DFT results

| crystal | space group | method | calculated density [g/cm3] | energy relative to the most stable decomposition products [meV/atom] | cohesive energy Ec [eV atom⁻¹] | D(EF) [per eV per atom] |
|---|---|---|---|---|---|---|
| Fe7Mn2Si3 | P2_1/m, no. 11 | r²SCAN | 6.91 | 66 | 4.61 | 0.59 |